1. CuS₂F (space group C222₁): HSE06 with spin–orbit coupling σ/τ at zero doping and T = 300 K 60 ×10¹⁸ per Ω m s, σ/τ at zero doping and T = 600 K 61 ×10¹⁸ per Ω m s, σ/τ at zero doping and T = 900 K 63 ×10¹⁸ per Ω m s